First-principles data

| formula | space group | system | functional | remark | result |
|---|---|---|---|---|---|
| HfNi3Zn4 | I4/mmm | on the lattice of HfTi3Zn4 | HSE | doubtful | lowest optical-branch frequency at the BZ center (negative for an imaginary mode) -57.39 cm⁻¹ |
| Fr2MoCuI6 | Fm-3m | at 1 GPa | GGA-PBEsol | not the ground state | lowest optical-branch frequency at the BZ center (negative for an imaginary mode) 15.90 cm⁻¹ |
| Cd₄HgS₄Te | Imm2 | - | r²SCAN | - | lowest optical-branch frequency at the BZ center (negative for an imaginary mode) 27.36 cm⁻¹ |
| HfTaW₂Si₂ | Fmm2 | - | GGA-PBEsol | - | lowest optical-branch frequency at the BZ center (negative for an imaginary mode) 96.03 cm⁻¹; electron-phonon coupling constant λ 0.694; conduction-electron mean free path at 300 K 2.693 nm |
| Sc₂Ni₂Ge | Immm | +2% biaxial strain in the (010) plane | r²SCAN | - | lowest optical-branch frequency at the BZ center (negative for an imaginary mode) 119.0 cm⁻¹ |
| Rb₂Cd₂F₄BrCl | I4mm | at 2 GPa | r²SCAN | - | lowest optical-branch frequency at the BZ center (negative for an imaginary mode) 58.94 cm⁻¹; direction-averaged optical dielectric constant 2.655; directionally averaged long-wavelength refractive index 1.629; linear birefringence (e-ray index minus o-ray index) 0.096 |
| Zn₂CdHgS₃Se | Pm | +2.4% biaxial strain in the (001) plane, other dimensions held | GGA-PBEsol | - | lowest optical-branch frequency at the BZ center (negative for an imaginary mode) 31.51 cm⁻¹ |
| Co₃Si | P6₃/mmc | -2.4% uniaxial strain along [0001] | HISS | - | lowest optical-branch frequency at the BZ center (negative for an imaginary mode) -72.89 cm⁻¹ |
| Zr3MnO | Pm-3m | -3% uniaxial strain along [110] | CHGNet 0.3.0 (machine-learned potential) | - | lowest optical-branch frequency at the BZ center (negative for an imaginary mode) 72.07 cm⁻¹ |
| Rh5Au | P4/mmm | on the lattice of Pt5Au | PET-OMat-S (machine-learned potential) | - | lowest optical-branch frequency at the BZ center (negative for an imaginary mode) 52.77 cm⁻¹ |
| MgGa2Se4 | I-42m | - | PET-OMat-S (machine-learned potential) | - | lowest optical-branch frequency at the BZ center (negative for an imaginary mode) 81.15 cm⁻¹; average lattice thermal conductivity at 300 K 8.575 W/(m·K); κ_lat ⊥ c at 300 K 10.16 W/(m·K); c-axis κ_lat at 300 K 5.405 W/(m·K); average lattice thermal conductivity of the isotopically pure crystal at 300 K 8.877 W/(m·K) |
| MgCd₂Zn₂O₅ | R3m | +1% biaxial strain in the (10-10) plane | r²SCAN | - | lowest optical-branch frequency at the BZ center (negative for an imaginary mode) 33.15 cm⁻¹ |